Simulation summary

| Compound | Symmetry | Functional | Result |
|---|---|---|---|
| monoclinic CaCuF₆Mg | No. 15 | r2SCAN+U | occupation n_3d per Cu atom 9.1; centroid of the occupied Cu 3d PDOS (E_VBM = 0) -3.02 eV; occupation n_2p per F atom 5.8; centroid of the occupied F 2p PDOS (E_VBM = 0) -2.99 eV |
| NaLiGe4O9 | Pca21 | r2SCAN meta-GGA | occupation n_4s per Ge atom 0.6; centroid of the occupied Ge 4s PDOS (E_VBM = 0) -7.53 eV; occupation n_4p per Ge atom 1.0; centroid of the occupied Ge 4p PDOS (E_VBM = 0) -4.33 eV; occupation n_2p per O atom 5.1; centroid of the occupied O 2p PDOS (E_VBM = 0) -2.46 eV |
| EuPdIn | Pnma | r2SCAN meta-GGA | Fermi-level DOS projected onto Eu 5d orbitals (per eV per Eu atom) 0.53; Fermi-level DOS projected onto Eu 4f orbitals (per eV per Eu atom) 0.87; Fermi-level DOS projected onto Pd 4d orbitals (per eV per Pd atom) 0.19; Fermi-level DOS projected onto In 5s orbitals (per eV per In atom) 0.047; Fermi-level DOS projected onto In 5p orbitals (per eV per In atom) 0.64 |
| rhombohedral BaCa₂Mg₉ | No. 166 | r2SCAN meta-GGA | second-order elastic constant C11 56.5 GPa; second-order elastic constant C12 17.3 GPa; second-order elastic constant C13 16.4 GPa; second-order elastic constant C33 62.1 GPa; second-order elastic constant C44 21.2 GPa; second-order elastic constant C14 3.7 GPa |